| Formula | Symmetry | Method | Result |
|---|---|---|---|
| C9H10BrIO | P-1 | r2SCAN+rVV10 shifted to the HSE06 gap | refractive index n at 60° from [100] (λ = 589 nm) 1.60; refractive index n at 36° from [100] (λ = 589 nm) 1.94; refractive index at 33° from [001] at a wavelength of 589 nm 2.19 |
| Y6Si2SbTe3 | C2/m | r2SCAN+rVV10 | N(EF) 0.20 per eV per atom |
| BiSbOS2 | #129 | r2SCAN+rVV10 | me* (∥ ab) 0.12 m0; electron effective mass along the c axis 9.7 m0 |
| Rb2NpO3 | #36 | r2SCAN | valence band effective density of states Nv at room temperature 6.6e+20 cm^-3; energy separation to the next valence band of the same spin 0.34 eV; E_VBM − E_VBM(opposite spin) 2.31 eV |
| BaSr2GaO | #123 | r2SCAN+rVV10 | n(Ba 5p) per atom summed over filled states 5.9; barium 5p band centre (filled states only, Fermi level at zero) -13.81 eV; n(Ga 4s) per atom summed over filled states 1.6; gallium 4s band centre (filled states only, Fermi level at zero) -5.39 eV; n(Ga 4p) per atom summed over filled states 3.3; gallium 4p band centre (filled states only, Fermi level at zero) -0.82 eV |
| Li3Ag3ZnF8 | #166 | r2SCAN | electron effective mass 0.72 m0 |
| NiPdZnIn | #216 | r2SCAN | position of the reflectivity dip 620 nm; reflectivity at the dip 43 % |
| Sr6Pt2In | Immm | r2SCAN | Pt–Pt nearest-neighbor distance 2.91 Å; shortest Sr–Pt distance 3.05 Å; shortest Pt–In distance 3.25 Å; shortest Sr–In distance 3.47 Å |